Computed values

NaAsP2O7 [P1]
functional: HSE06
calculated smallest direct band-gap energy Eg,dir: 5.98 eV
calculated energy gap including spin-orbit interaction: 5.87 eV

ordered PtSe0.5S0.5 [P-4m2]
functional: r2SCAN
ΔEf: -0.42 eV/atom

ThPbTeO6 [P212121]
functional: PBEsol
modulus of rigidity (G): 45 GPa
E-modulus: 121 GPa

InGeTe2 [R-3m]
functional: LDA
ΔEf: -0.17 eV/atom

CuCo2Hf2MgSb3 [P3m1]
functional: r2SCAN
ΔEf: -0.53 eV/atom

TaTi2Sc7N10 [C2/m]
functional: r2SCAN
spectral width of the transparent region above the lowest plasmon frequency: 0.12 eV
spectral width of the hyperbolic region: 0.00 eV
chroma C*: 20
L*: 46
CIE a*: 19
CIE b*: -5

W3TaO9F3 [R3m], no spin
functional: r2SCAN
ΔEf: -2.66 eV/atom

B-Ta2O5 [C2/c], temperature: 300
functional: Boltzmann equation in PET-MAD, on a structure that the potential relaxed and DFT didn't
fractional contribution of the wave-like channel to κph at T = 300 K from the BTE using a machine-learning potential (MLP): 5.00 %
relative contribution of four-phonon processes to the scattering of heat-carrying modes at 300 K, from the Boltzmann transport equation with a machine-learned potential: 6.0 %
phonon mean free path at 50% cumulative lattice thermal conductivity at 300 K (BTE, machine-learning potential): 22.5 nm
κL along a at 300 K (MLIP, BTE): 5.44 W/(m K)
bb component of the lattice thermal conductivity tensor at 300 K (BTE with MLIP force constants): 7.09 W/(m K)
c-axis phonon thermal conductivity κph at T = 300 K (Boltzmann transport equation, MLFF): 9.63 W/(m K)
measured: Ta2O5 (phase not stated): thermal conductivity = 0.2 W/(m K) (thin film coating, photothermal displacement)